Simulation summary

rev-vdW-DF2 gives PbGe₃Se₄ (Pm, monoclinic) (+3% biaxial strain in the (001) plane, other dimensions held) an electron effective mass of 0.31 m_e.
r2SCAN gives Li2TaNbO6 (Fm-3m) (remark: doubtful) an electron effective mass of 0.43 m_e.